First-principles data

PBEsol predicts that a nanosheet of MoNbTe4 (in the MoReTe4 lattice) has a mean nearest-neighbour (NN) spacing of 2.727 Å, a thickness between the outermost atoms of 3.826 Å and a Nb-site bond length averaged over the 8 nearest neighbours of 2.905 Å. LDA gives a nanosheet of InSe (biaxially strained in plane by +1%) a mean nearest-neighbour (NN) spacing of 2.634 Å, a thickness between the outermost atoms of 3.305 Å, a minimum distance from Se to its nearest neighbors of 2.634 Å and a longest center-to-vertex distance in the Se coordination polyhedron of 2.671 Å. PBE gives TlGaBi2 in P3m1 (on the lattice of InGaBi2) a mean nearest-neighbour (NN) spacing of 2.829 Å and a Tl-site bond length averaged over the 4 nearest neighbours of 2.956 Å. PBEsol predicts that InNbO2S2 in P21, monoclinic (ε_biax = +1.6% in the (001) plane, all other strains zero) has a mean nearest-neighbour (NN) spacing of 2.172 Å, a minimum distance from S to its nearest neighbors of 2.548 Å and a longest center-to-vertex distance in the S coordination polyhedron of 3.233 Å.